Computed values

We ran PBEsol on a (101̄0) slab of tantalum nickel silicide (TaNiSi) (space group P6̄2m, #189) (slab thickness = 21.2 Å) and found that its surface energy is 3.0 J/m². We ran EAM (force field) on a (110) slab of FeNi₂ intermetallic (space group I4/mmm, #139) (slab thickness = 7.0 Å) and found that its surface energy is 1.9 J/m². When a (101̄1) slab of Ta₂Nb₅ intermetallic (space group R3̄m, #166) (slab thickness = 7.9 Å) is calculated with HSE12s (remark: doubtful: it includes the strain energy of another functional's geometry), the surface energy is 2.7 J/m². We ran LDA+SOC on a (100) slab of Ir₈Co intermetallic (space group I4/mmm, #139) (slab thickness = 4.0 Å) (remark: doubtful: it includes the strain energy of another functional's geometry) and found that its surface energy is 3.4 J/m². We ran r²SCAN on a (100) slab of yttrium telluride (YTe₂) (space group P4/nmm, #129) (slab thickness = 19.7 Å) and found that its surface energy is 0.4 J/m². We ran EAM (force field) on the (110) surface of Ti8Ta (space group I4/mmm) (12.2 Å film) and found that its surface energy is 1.3 J/m². When the (11-20) surface of BaSrTe2 (space group R-3m) (9.6 Å film) is calculated with HSE03 (remark: doubtful: it includes the strain energy of another functional's geometry), the surface energy is 0.5 J/m². When a (101) slab of Zr₅Mo intermetallic (space group P4/mmm, #123) (slab thickness = 12.7 Å) is calculated with PBEsol (remark: doubtful: the cells may differ in a second way, such as a distortion that only some of them made, so their differences needn't come from the stated change), the surface energy is 2.0 J/m². We ran HISS on a (010) slab of AgBi₂Se₃Cl (space group P2₁/m, #11) (slab thickness = 4.1 Å) (remark: doubtful: it includes the strain energy of another functional's geometry) and found that its surface energy is 0.2 J/m². We ran LDA on a (010) slab of Ti₂AgAl₃ intermetallic (space group Cmmm, #65) (slab thickness = 18.6 Å) (remark: doubtful: it includes the strain energy of another functional's geometry) and found that its surface energy is 2.1 J/m². We ran HISS on a (010) slab of V₃Cu intermetallic (space group Cmmm, #65) (slab thickness = 7.8 Å) (remark: doubtful: it includes the strain energy of another functional's geometry) and found that its surface energy is 2.4 J/m². We ran PET-OMat-S (machine-learned potential) on the (101) surface of Ta2Ge (space group I4/mcm) (6.0 Å film) and found that its surface energy is 2.0 J/m². When a (010) slab of Ti₆WAl₅ intermetallic (space group Cmmm, #65) (slab thickness = 18.5 Å) is calculated with r²SCAN, the surface energy is 1.9 J/m². We ran r²SCAN+SOC on a (101̄0) slab of Mg₃Y₃Pd₂Au intermetallic (space group P6̄2m, #189) (slab thickness = 6.4 Å) and found that its surface energy is 1.2 J/m². When the (101) surface of Zr5VRu4 (space group P4/mmm) (12.7 Å film) is calculated with HSE06 (remark: doubtful: it includes the strain energy of another functional's geometry), the surface energy is 2.0 J/m². We ran r²SCAN+SOC on a (100) slab of Ta₅Mo₂ intermetallic (space group I4/mmm, #139) (slab thickness = 6.4 Å) (remark: doubtful: it includes the strain energy of another functional's geometry) and found that its surface energy is 3.2 J/m². When the (11-20) surface of PdGaO2 (space group R-3m) (5.9 Å film) is calculated with SevenNet-0 (machine-learned potential), the surface energy is 0.8 J/m². When a (001) slab of TiNb intermetallic (space group P4/nmm, #129) (slab thickness = 19.3 Å) is calculated with r²SCAN+rVV10 (remark: doubtful: it includes the strain energy of another functional's geometry), the surface energy is 1.9 J/m². When a (112̄0) slab of InAl₃As₃Sb (space group R3m, #160) (slab thickness = 6.3 Å) is calculated with PBEsol, the surface energy is 0.7 J/m². When a (001) slab of Mg₅Pt₆Al intermetallic (space group Immm, #71) (slab thickness = 12.4 Å) is calculated with HSE06 (remark: doubtful: it includes the strain energy of another functional's geometry), the surface energy is 1.5 J/m². We ran HSE06 on a (010) slab of Al₂BAs₃ (space group Imm2, #44) (slab thickness = 5.7 Å) and found that its surface energy is 1.1 J/m². We ran HSE06 on a (101̄1) slab of Ag₂Cu₂In intermetallic (space group R3̄m, #166) (slab thickness = 7.5 Å) (remark: doubtful: it includes the strain energy of another functional's geometry) and found that its surface energy is 0.5 J/m². We ran PET-MAD-S 1.6 (machine-learned potential) on the (001) surface of Ta2MoO6 (space group P42/mnm) (17.0 Å film) and found that its surface energy is 2.4 J/m². When a (100) slab of MgRh₂Ni intermetallic (space group I4̄m2, #119) (slab thickness = 7.5 Å) is calculated with r²SCAN+rVV10, the surface energy is 2.2 J/m².